formula  space group  case  functional  result  experiment
trigonal Cd₈SSe₄Te₃  P3m1  -  PET-OMAD-S (machine-learned potential)  lowest q = 0 optical phonon frequency ν_opt (minus sign if imaginary) 15.06 cm⁻¹  -
γ-magnesium hydride  -  -  GGA-PBE  d_max from Mg to its first coordination shell 2.001 angstrom  -
hexagonal Ni₂MgSi  P6₃/mmc  -  SevenNet-l3i5 (machine-learned potential)  formation energy from the elements -0.47 eV atom⁻¹  -
NbCrB7C  Pm  on the lattice of VCrB7C  r²SCAN  computed VBM–CBM gap 0.00 eV  -
Al5P4Sb  I-4  -  MACE-MPA-0 (machine-learned potential)  incompressibility 88 GPa  -
monoclinic NbAlScLiO₆  Pm  -  GGA-PBEsol  density 3.653 g cm⁻³; mean nearest-neighbour distance 1.882 angstrom; unit-cell edge length a 5.113 angstrom; b 3.338 angstrom; length of lattice vector c 7.536 angstrom; conventional unit cell angle β 108.8 deg  -
pyrite-type ruthenium disulfide  Pa3̄  -  GW (G₀W₀@PBE)  computed smallest direct gap 0.784 eV  smallest direct gap = 1.85 eV
GeSi3  P3m1  -  PBEsol0  computed VBM–CBM gap 1.51 eV  -
hexagonal-diamond Ge  P63/mmc  -0.75% biaxial strain in the (0001) plane  GGA-PBEsol  strain component in the direction normal to (0001) 0.342 %  -
rhombohedral ordered AlP₀.₅Sb₀.₅  R3m  biaxially strained by +1.6% in the (0001) plane  GGA-PBEsol  strain component in the direction normal to (0001) -0.856 %  -
orthorhombic ZnEuSiSe₄  Ama2  biaxially strained by -0.5% in the (010) plane  DFT-LDA  unit-cell edge length a 10.38 angstrom; b 6.121 angstrom; length of lattice vector c 10.33 angstrom; density 5.683 g cm⁻³; mean nearest-neighbour distance 2.418 angstrom; d_min(Si–first shell) 2.289 angstrom  -
SnZrS₄  -  two-dimensional (2D) nanosheet, isotropic in-plane strain of +1%  GGA-PBE  mean nearest-neighbour distance 2.582 angstrom; vertical height h between the lowest and highest atoms 2.903 angstrom; d_min(S–first shell) 2.576 angstrom; d_max from S to its first coordination shell 2.659 angstrom  -
cubic AlCuCs₂Br₆  Fm3̄m  -  HSE03  computed VBM–CBM gap 1.30 eV  -
tetragonal BiPb₂AsO₆  P4/mmm  -  GGA-PBE  density of states at the Fermi energy 0.173 states/eV per atom  -
tetragonal CdBaSb₂  I4/mmm  -  PET-OMat-S (machine-learned potential)  cell volume per atom 32.9 A^3/atom  -
Ti3W3Ru7  R3m  -  GGA-PBEsol  cell volume per atom 14.8 A^3/atom  -